{"compound": "bare non-crystalline InGaZnO4", "system": "surface O atom (bonded to Ga, In and Zn; 2.5 Å below the adsorbate-free surface's top heavy atom) beside reacted ZnMe2 (split into CH3Zn (on O) and CH3 (on In)), adsorbed at a surface density of 0.86 × 10¹⁴ per cm²", "method": "r2SCAN on r2SCAN+rVV10 geometries", "remark": "one small patch, and a learned potential made the glass; other products may be lower", "Bader charge of O (ground state) [e]": -1.27, "Bader charge of O (with the core hole, counting its charge) [e]": -0.80}
{"compound": "GaN", "system": "Sn at the Ga position complexed with O at the N position, charge 0, atom: O with 3 Ga at 1.89 to 1.91 Å, part of the defect", "method": "DFT-r2SCAN", "Bader charge of O (ground state) [e]": -1.33}
{"compound": "sapphire (Al2O3)", "system": "As at the O position, in the q = +1 charge state", "method": "DFT-r2SCAN", "Bader charge of O (one atom 2.0 Å from the defect's centre) [e]": -1.47, "Bader charge of Al (one atom 2.2 Å from the defect's centre) [e]": 2.42, "Bader charge of Al (mean over 2 atoms 2.3 Å from the defect's centre) [e]": 2.46, "Bader charge of O (one atom 2.6 Å from the defect's centre) [e]": -1.64, "Bader charge of O (mean over 2 atoms 2.7 Å from the defect's centre) [e]": -1.67, "Bader charge of Al (one atom 2.7 Å from the defect's centre) [e]": 2.49}
{"compound": "gaseous bis(acetylacetonato)tin (Sn(acac)2)", "system": "O atom (bonded to C and Sn; one of 4 alike), isolated molecular species", "method": "r2SCAN on r2SCAN+rVV10 geometries", "Bader charge of O (ground state) [e]": -1.23, "Bader charge of O (with the core hole, counting its charge) [e]": -0.74, "range of the initial-state O 1s shifts over the like atoms (highest less lowest) [eV]": 0.33}
{"compound": "ZnO", "system": "Pb at the Zn position, charge 0, atom: O with 3 Zn at 1.96 Å and 1 Pb at 2.35 Å, 2.4 Å from the defect", "method": "DFT-r2SCAN", "Bader charge of O (ground state) [e]": -1.27, "change in the Bader charge of O (from the perfect crystal) [e]": 0.00}
{"compound": "alpha-quartz SiO2", "system": "Ge at the Si position complexed with C at the O position, in the q = -2 charge state", "method": "DFT-r2SCAN", "Bader charge of O (one atom 3.9 Å from the defect's centre) [e]": -1.64, "Bader charge of Si (one atom 5.0 Å from the defect's centre) [e]": 3.20, "Bader charge of O (one atom 5.3 Å from the defect's centre) [e]": -1.63}
{"compound": "cubic Y2O3", "system": "interstitial O, charge -2, atom: O with 4 Y at 2.22 Å and 6 O at 2.63 to 2.68 Å, part of the defect", "method": "DFT-r2SCAN", "Bader charge of O (ground state) [e]": -1.40, "change in the Bader charge of O (from the perfect crystal) [e]": 0.07}
{"compound": "bixbyite In2O3", "system": "S at the O position, charge 0, atom: O with 4 In at 2.11 to 2.25 Å, 4.3 Å from the defect", "method": "DFT-r2SCAN", "Bader charge of O (ground state) [e]": -1.28, "change in the Bader charge of O (from the perfect crystal) [e]": 0.01}
{"compound": "monoclinic HfO2", "space_group": "P21/c", "system": "C on O's site next to a vacancy of O, charge -2, on the O site with 4 Hf at 2.14 to 2.25 Å, atom: O with 3 Hf at 1.99 to 2.16 Å, 2.6 Å from the defect", "method": "DFT-r2SCAN", "Bader charge of O (ground state) [e]": -1.29, "change in the Bader charge of O (from the perfect crystal) [e]": 0.00}
{"compound": "ZrHfO4", "space_group": "Pc", "system": "interstitial O complexed with Si at the Hf position, polar orthorhombic phase, Hf and Zr in alternate (001) planes, charge 0, atom: O with 1 O at 1.44 Å, 1 Hf at 2.15 Å and 1 Zr at 2.17 Å, bonded to the defect's own O", "method": "DFT-r2SCAN", "Bader charge of O (ground state) [e]": -0.72, "change in the Bader charge of O (from the perfect crystal) [e]": 0.60}
{"compound": "rutile TiO2", "space_group": "P4_2/mnm", "system": "Ga at the Ti position, charge -1, atom: O with 2 Ti at 1.90 to 1.94 Å and 1 Ga at 1.97 Å, 2.0 Å from the defect", "method": "DFT-r2SCAN", "Bader charge of O (ground state) [e]": -1.19, "change in the Bader charge of O (from the perfect crystal) [e]": -0.02}
{"compound": "monoclinic ZrO2", "space_group": "P2_1/c", "system": "Ge at the Zr position, in the q = -2 charge state", "method": "DFT-r2SCAN", "Bader charge of O (one atom 1.9 Å from the defect's centre) [e]": -1.31, "Bader charge of O (mean over 2 atoms 2.0 Å from the defect's centre) [e]": -1.31, "Bader charge of O (mean over 3 atoms 2.6 Å from the defect's centre) [e]": -1.31, "Bader charge of O (one atom 2.7 Å from the defect's centre) [e]": -1.32, "Bader charge of Zr (one atom 3.1 Å from the defect's centre) [e]": 2.65, "Bader charge of Zr (mean over 2 atoms 3.4 Å from the defect's centre) [e]": 2.66}
{"compound": "β-Si3N4(0001) with 6.0 OH and 6.0 NH per nm²", "system": "surface O atom (bonded to Si, and to Hf of the adsorbate; accepting an H bond from N; level with the adsorbate-free surface's top heavy atom) beside intact adsorbed HfCl4, coverage 0.67 per nm²", "method": "r2SCAN on r2SCAN+rVV10 geometries", "remark": "the surface is metastable, as it has a lower form; a bond of the surface opens", "Bader charge of O (ground state) [e]": -1.47, "Bader charge of O (with the core hole, counting its charge) [e]": -0.86}
{"compound": "WSi2", "space_group": "I4/mmm", "system": "O substituting for Si at the (110) stacking fault, 1/4[1-11] translation across the fault plane", "method": "DFT-r2SCAN", "Bader charge of O (on the site nearest the fault plane) [e]": -1.46, "distance from O to its nearest atom (on the site nearest the fault plane) [Å]": 1.715, "Bader charge of O (far from the fault) [e]": -1.43, "distance from O to its nearest atom (far from the fault) [Å]": 1.742, "relaxation volume (far from the fault) [Å³]": 0.1}
{"compound": "pristine NiAl (110) facet", "system": "O atom (in C5MoO5; bonded to C; one of 5 alike) of reacted Mo(CO)6 (split into C5MoO5 (on Al and Ni) and CO (on Ni)), adsorbed at a surface density of 1.08 × 10¹⁴ per cm²", "method": "r2SCAN on r2SCAN+rVV10 geometries", "remark": "other products may be lower", "Bader charge of O (ground state) [e]": -1.14, "Bader charge of O (with the core hole, counting its charge) [e]": -0.73, "adsorbate's gain of Bader electrons with the core hole (which overstates the charge transfer)": 0.83, "range of the initial-state O 1s shifts over the like atoms (highest less lowest) [eV]": 0.17}
{"compound": "MgO(111) after surface hydroxylation, with 13.1 OH/nm² in bridging positions", "system": "surface O atom (bonded to 3 Mg, and to Mg of the adsorbate; level with the adsorbate-free surface's top heavy atom) beside the adsorbed product of the step O-Mg(C5H5)* + H2O → O-Mg(OH)* + CpH (earlier: MgCp2 binds at O-H and loses Cp as CpH), adsorbed at a surface density of 1.09 × 10¹⁴ per cm²", "method": "r2SCAN on r2SCAN+rVV10 geometries", "remark": "the product may have lower forms", "Bader charge of O (ground state) [e]": -1.62, "Bader charge of O (with the core hole, counting its charge) [e]": -0.89}
{"compound": "pristine TiN (100) facet", "system": "O atom (in O3Ru; bonded to Ru, and to Ti of the surface; one of 3 alike) of the adsorbed product of the step RuO4 → RuO3* + O*, adsorbed at a surface density of 0.86 × 10¹⁴ per cm²", "method": "r2SCAN on r2SCAN+rVV10 geometries", "remark": "may be in another magnetic state; the product may have lower forms", "Bader charge of O (ground state) [e]": -0.97, "Bader charge of O (with the core hole, counting its charge) [e]": -0.68, "adsorbate's gain of Bader electrons with the core hole (which overstates the charge transfer)": 0.83, "range of the initial-state O 1s shifts over the like atoms (highest less lowest) [eV]": 0.10}
{"compound": "beta-Ga2O3", "system": "Sb at the Ga position, charge +2, on the Ga site with 6 O at 1.94 to 2.07 Å, atom: O with 3 Ga at 1.93 to 2.19 Å and 1 Sb at 2.02 Å, 2.0 Å from the defect", "method": "DFT-r2SCAN", "Bader charge of O (ground state) [e]": -1.30, "change in the Bader charge of O (from the perfect crystal) [e]": 0.01}
{"compound": "amorphous Al2O3 MIM capacitor with Mo(110) electrodes", "system": "O atom (bonded to 4 Al at 1.82 to 2.08 Å; 3.1 Å into the amorphous Al2O3 from the electrode's outer plane) in a stack", "method": "DFT-r2SCAN", "remark": "one small model of the interface; the stack has a lower, rebuilt form", "Bader charge of O (ground state) [e]": -1.74, "gain of electrons on the atom with a core hole (in the bands within about 1 eV of the Fermi level)": -0.01}
{"compound": "unpassivated silicon (100) in the p(2×2) tilted-dimer structure", "system": "O atom (in C2H5O; bonded to C, and to Si of the surface) of reacted Si(OEt)4 (split into C6H15O3Si (on Si) and C2H5O (on Si)), adsorbed at a surface density of 0.85 × 10¹⁴ per cm²", "method": "r2SCAN on r2SCAN+rVV10 geometries", "remark": "other products may be lower", "Bader charge of O (ground state) [e]": -1.40, "Bader charge of O (with the core hole, counting its charge) [e]": -0.82, "adsorbate's gain of Bader electrons with the core hole (which overstates the charge transfer)": 0.19}
{"compound": "bare Rh(111)", "system": "O atom (bonded to H and C) of intact adsorbed EtCOOH, coverage 1.01 per nm²", "method": "r2SCAN on r2SCAN+rVV10 geometries", "Bader charge of O (ground state) [e]": -1.23, "Bader charge of O (with the core hole, counting its charge) [e]": -0.79, "adsorbate's gain of Bader electrons with the core hole (which overstates the charge transfer)": 0.57}
{"compound": "(0001) face of ruthenium with 25% of its hcp hollows filled by oxygen in a 2×2 superstructure", "system": "O atom (bonded to C, and to Ru of the surface) of intact adsorbed acetone, adsorbed at a surface density of 0.99 × 10¹⁴ per cm²", "method": "r2SCAN on r2SCAN+rVV10 geometries", "Bader charge of O (ground state) [e]": -1.17, "Bader charge of O (with the core hole, counting its charge) [e]": -0.75, "adsorbate's gain of Bader electrons with the core hole (which overstates the charge transfer)": 0.74}
{"compound": "tetragonal rutile SnO2", "system": "Zn at the Sn position complexed with Nb at the Sn position, in the q = -1 charge state", "method": "DFT-r2SCAN", "Bader charge of O (mean over 2 atoms 1.4 Å from the defect's centre) [e]": -1.18, "Bader charge of O (mean over 2 atoms 2.5 Å from the defect's centre) [e]": -1.26, "Bader charge of O (mean over 2 atoms 2.7 Å from the defect's centre) [e]": -1.27, "Bader charge of O (mean over 2 atoms 3.4 Å from the defect's centre) [e]": -1.29, "Bader charge of O (mean over 2 atoms 3.5 Å from the defect's centre) [e]": -1.29, "Bader charge of Sn (mean over 4 atoms 4.5 Å from the defect's centre) [e]": 2.57}
{"compound": "pristine RuAl (110) facet", "system": "O atom (bonded to Al and 2 Ru of the surface) of reacted N2O (split into N2 (on Ru) and O (on Al and Ru)), adsorbed at a surface density of 1.00 × 10¹⁴ per cm²", "method": "r2SCAN on r2SCAN+rVV10 geometries", "remark": "other products may be lower", "Bader charge of O (ground state) [e]": -1.16, "Bader charge of O (with the core hole, counting its charge) [e]": -0.80, "adsorbate's gain of Bader electrons with the core hole (which overstates the charge transfer)": 0.65}
{"compound": "(2×2) phase of fcc-site O on Ir(111) at 1/4 ML coverage", "system": "O atom (in C10H10Co2O4; bonded to C; O-C 1.15 Å; one of 2 alike) of reacted dicobalt hexacarbonyl tert-butylacetylene (split into C10H10Co2O4 (on Ir), CO (on Ir and O) and CO2 (with O from the slab, with no bond to the surface)), adsorbed at a surface density of 0.98 × 10¹⁴ per cm²", "method": "r2SCAN on r2SCAN+rVV10 geometries", "remark": "other products may be lower", "Bader charge of O (ground state) [e]": -1.12, "Bader charge of O (with the core hole, counting its charge) [e]": -0.71, "adsorbate's gain of Bader electrons with the core hole (which overstates the charge transfer)": 0.88, "range of the initial-state O 1s shifts over the like atoms (highest less lowest) [eV]": 0.28}
{"compound": "alpha-SnO", "space_group": "P4/nmm", "system": "In at the Sn position, in the q = -1 charge state", "method": "DFT-r2SCAN", "Bader charge of O (mean over 4 atoms 2.4 Å from the defect's centre) [e]": -1.31, "Bader charge of Sn (mean over 8 atoms 3.6 Å from the defect's centre) [e]": 1.30, "Bader charge of Sn (mean over 3 atoms 3.8 Å from the defect's centre) [e]": 1.31}
{"compound": "Si0.5Ge0.5(100) surface with OH bound to the Si atom and H to the Ge atom of each dimer, on alternating sides of the row", "system": "O atom (in Cl2HMoO2; bonded to Mo; accepting an H bond from O) of reacted MoO2Cl2 (split into Cl2MoO (on Ge and H) and O (on Ge and Si)), adsorbed at a surface density of 0.82 × 10¹⁴ per cm²", "method": "r2SCAN on r2SCAN+rVV10 geometries", "remark": "one random arrangement of the alloy; other products may be lower", "Bader charge of O (ground state) [e]": -0.78}
{"compound": "additional O atom in a-Ta50C25N25", "system": "single cell, lowest-energy site, Ta neighbors at 1.98, 1.99 and 2.17 Å", "method": "DFT-r2SCAN", "remark": "a learned potential made the glass", "Bader charge of O [e]": -1.24, "rough partial volume of O [Å³]": -0.6, "largest displacement of a host atom (one of Ta) [Å]": 0.83}
{"compound": "additional O atom in a-W2N", "system": "in one cell, at the most stable site, with nearby atoms W 1.99, W 2.05, W 2.25, N 2.27 Å away", "method": "DFT-r2SCAN", "remark": "a learned potential made the glass", "Bader charge of O [e]": -1.17, "rough partial volume of O [Å³]": 5.8, "largest displacement of a host atom (one of N) [Å]": 0.39}
{"compound": "hexagonal La2O3", "space_group": "P-3m1", "system": "interstitial H complexed with a La vacancy, in the q = -2 charge state", "method": "DFT-r2SCAN", "Bader charge of O (one atom 3.6 Å from the defect's centre) [e]": -1.42, "Bader charge of La (one atom 3.6 Å from the defect's centre) [e]": 2.09, "Bader charge of O (one atom 3.8 Å from the defect's centre) [e]": -1.37, "Bader charge of La (one atom 4.0 Å from the defect's centre) [e]": 2.10, "Bader charge of O (mean over 2 atoms 4.1 Å from the defect's centre) [e]": -1.37, "Bader charge of La (one atom 5.4 Å from the defect's centre) [e]": 2.07}
{"compound": "HfSiO4", "space_group": "I41/amd", "system": "vacancy of Hf, charge 0, atom: O with 1 O at 1.49 Å, 1 Si at 1.71 Å and 1 Hf at 2.35 Å, 2.3 Å from the defect", "method": "DFT-r2SCAN", "Bader charge of O (ground state) [e]": -0.84, "change in the Bader charge of O (from the perfect crystal) [e]": 0.64}